DFT results

r²SCAN run on double perovskite IrLa2MgO6, (010) surface, terminated by 2 O over La, from the bulk band edges finished: ionization potential = 4.49 eV
r²SCAN run on orthorhombic NbRh (space group Pmma), Nb–Rh antisite pair, charge: 0 finished: energy to exchange two nearby atoms = 0.89 eV
r²SCAN run on monoclinic Cu2S2SiTe2Zn (space group C2), (001) surface, terminated by half a layer of Zn over Te, from the bulk band edges finished: ionization potential = 5.05 eV
HSE06 run on triclinic Mo2N7Sr5 (space group P-1), (111) surface, terminated by Sr over Sr and N, from the bulk band edges (remark: The ionisation energy lies outside the usual range, so it may be wrong) finished: ionization potential = 1.97 eV